First-principles data

## ottemannite tin sesquisulfide, substitutional nitrogen impurity at the sulfur site (N_S), on the 4c site with fractional coordinates (0.02, 0.25, 0.39)
HSE06 results
(1+/0) thermodynamic transition level above the valence band edge: 0.15 eV
(1+/0) thermodynamic transition level below the conduction band edge: 1.18 eV
(0/1-) thermodynamic transition level above the valence band edge: 0.32 eV
(0/1-) thermodynamic transition level below the conduction band edge: 1.01 eV